Calculated properties

Q: What does optB86b-vdW give for Ni4UZn (space group F-43m, #216)?
A: The average DOS within approximately ±0.4 eV of the Fermi level is 1.414 states/eV per atom.

Task: estimate the HSE06 hybrid DFT result for HfN4Ti7 (space group Imm2, #44).
Answer: average DOS within approximately ±0.4 eV of the Fermi level 0.348 states/eV per atom